Simulation summary

Q: What does r2SCAN+U give for BaCo2(AsO4)2 (space group R-3)?
A: The Pugh's ductility index (B/G) is 1.63, the longitudinal elastic wave velocity (vl) is 4.84 km s⁻¹, the transverse sound velocity is 2.81 km s⁻¹, the mean sound velocity vm is 3.12 km s⁻¹, the Debye temperature is 394 K and the minimum lattice thermal conductivity κ_min is 1.0 W m⁻¹ K⁻¹.

Q: What does r2SCAN+rVV10 give for Na2TlHgCl6 (space group R3)?
A: The mean atomic volume is 26.0 Å³ per atom.

Task: estimate the r2SCAN result for Sr2PdPt4In3 (space group No. 115) (remark: metallic, and in good metals electrons carry most of the heat).
Answer: Pugh's ductility index (B/G) 3.99, longitudinal elastic wave velocity (vl) 3.46 km s⁻¹, transverse sound velocity 1.50 km s⁻¹, mean sound velocity vm 1.70 km s⁻¹, Debye temperature 180 K and minimum lattice thermal conductivity κ_min 0.46 W m⁻¹ K⁻¹

Q: What does r2SCAN give for V4Ir5Al (space group No. 123)?
A: The elastic stiffness C11 is 521 GPa, the elastic stiffness C12 is 90.6 GPa, the elastic stiffness C13 is 195 GPa, the elastic stiffness C33 is 419 GPa, the elastic stiffness C44 is 165 GPa and the elastic stiffness C66 is 96.1 GPa.

Q: What does r2SCAN+rVV10 give for KInZrBr6 (space group No. 163)?
A: The electric field gradient (EFG) Vzz at potassium nuclei is 0.62 ×10²¹ V/m², the (Vxx − Vyy)/Vzz at the K site is 0.00, the magnitude of the K quadrupole coupling constant is 0.899 MHz, the highest K NQR frequency is 0.449 MHz, the electric field gradient (EFG) Vzz at indium nuclei is 2.19 ×10²¹ V/m² and the (Vxx − Vyy)/Vzz at the In site is 0.00.

Task: estimate the r2SCAN result for Ac2Sc2Ge2C (space group No. 139).
Answer: electric field gradient (EFG) Vzz at actinium nuclei -11.0 ×10²¹ V/m², (Vxx − Vyy)/Vzz at the Ac site 0.00, electric field gradient (EFG) Vzz at scandium nuclei -10.2 ×10²¹ V/m², (Vxx − Vyy)/Vzz at the Sc site 0.03, magnitude of the Sc quadrupole coupling constant 54.3 MHz and highest Sc NQR frequency 11.6 MHz

Q: What does r2SCAN give for Fe6CoPt (space group No. 166)?
A: The ΔHf is -0.16 eV atom⁻¹.

Q: What does r2SCAN+rVV10 give for Hg3Ta2(SO4)F10 (space group No. 43)?
A: The me* is 0.95 m_0.

Q: What does r2SCAN+rVV10 shifted to the HSE06 gap give for Rb2PuBr2Cl4 (space group C2/m)?
A: The optical absorption edge at 1 μm⁻¹ (direct transitions only) is 2.75 eV, the calculated onset–gap separation (E_onset − E_gap) is 0.10 eV, the optical absorption edge at 10 μm⁻¹ (direct transitions only) is 4.15 eV, the coefficient of direct absorption for 589 nm light is 0.00 per μm and the ideal PCE at 0.5 μm absorber thickness (direct transitions only) is 5.1 %.

Task: estimate the r2SCAN result for La2Rh3IrSn4 (space group No. 115).
Answer: elastic stiffness C11 169 GPa, elastic stiffness C12 85.9 GPa, elastic stiffness C13 109 GPa, elastic stiffness C33 167 GPa, elastic stiffness C44 35.3 GPa and elastic stiffness C66 35.8 GPa

Task: estimate the r2SCAN result for ZrPd6Bi (space group No. 123) (remark: metallic, and in good metals electrons carry most of the heat).
Answer: Pugh's ductility index (B/G) 2.76, longitudinal elastic wave velocity (vl) 4.45 km s⁻¹, transverse sound velocity 2.20 km s⁻¹, mean sound velocity vm 2.47 km s⁻¹, Debye temperature 288 K and minimum lattice thermal conductivity κ_min 0.76 W m⁻¹ K⁻¹

Q: What does r2SCAN give for La4Pt3Ga16 (space group P4/mmm)?
A: The La 5d contribution to N(EF) in states per eV per La atom is 0.30, the La 4f contribution to N(EF) in states per eV per La atom is 0.12, the Pt 5d contribution to N(EF) in states per eV per Pt atom is 0.19, the Ga 4s contribution to N(EF) in states per eV per Ga atom is 0.060 and the Ga 4p contribution to N(EF) in states per eV per Ga atom is 0.18.